H-Si(100) surface (2×1, 1 H on each dimer atom), etch step F2(g) → F (on a further Si) + F (on the site's own Sn and its neighbour Si), with the surface's Sn-Si parted (the first reaction of F2 near the Sn-Si back bond of (*Si)2(*SiH)SnH; Sn in place of the reacting Si atom), cell area 1.18 nm² by r²SCAN+rVV10 (remark: its k-points omit Γ, so the gap may be too wide) => highest occupied level of the slab (before the step, relative to vacuum) -5.16 eV, lowest unoccupied level of the slab (before the step, relative to vacuum) -3.50 eV
α-cristobalite SiO2(101) with 4.9 OCH3 per nm², 1.63 nm² cell by r²SCAN+rVV10 => highest occupied level of the slab (relative to vacuum) -6.72 eV, lowest unoccupied level of the slab (relative to vacuum) -0.47 eV